(11$\bar{2}$0)-oriented rhombohedral Cu$_2$Ni$_3$Hf surface (R3m, no. 160), spin-paired calculation / r2SCAN / surface energy γ: 2.28 J/m^2